Calculations on the monoclinic SrSbO2Cl(010) surface (P21/m, no. 11) (film thickness 12.5 Å) with HISS yield an E_vac − E_CBM of 1.6 eV.
With AM05, we obtain for the monoclinic Ag2Zn3Ga2(001) surface (C2/m, no. 12) (film thickness 13.0 Å) a mean density of states in a window of roughly ±0.2 eV centred on EF of 0.256 states/eV per atom.
With MS0, we obtain for the (11-20) surface of CaSn2 (R-3m) (11.1 Å film) a workfunction of 3.9 eV.
With r2SCAN, we obtain for a tin dopant on a gallium site (Sn_Ga) in monoclinic AgZn2GaSe4 (Pm, no. 6) (1-in-4 replacement) a substitutional energy of 1.2 eV.
With HSE06, we obtain for InGa3Al6As6Sb4 (C2) an E_f of -0.4 eV atom⁻¹.
Calculations on CaNiF6 (R-3) with HSE06 yield a lattice parameter a of 5.244 angstrom and a c of 13.94 angstrom.
With r2SCAN, we obtain for the monoclinic CaV2O6(110) surface (C2/c, no. 15) (film thickness 14.0 Å) an ionization potential (IP) of 7.1 eV.
Calculations on tetragonal Hf3ZrC4 (P4/mmm, no. 123) with HISS yield a mean density of states in a window of roughly ±0.2 eV centred on EF of 0.086 states/eV per atom.